HSE06 gives Cu2InAlSe4 (space group I-4) (-0.75% biaxial strain in the (001) plane) a softest optical mode frequency at q = 0 (negative if unstable) of 59.74 cm^-1.